Calculated properties

Li<sub>2</sub>SnF<sub>6</sub> (P-31m, #162), +1% uniaxial strain along [11-20] / PW91 / atomic volume 11.6 A^3/atom
Cu2CdSnO4 (C2/m), -2.4% biaxial strain in the (100) plane / PBE+D3 / atomic volume 14.0 A^3/atom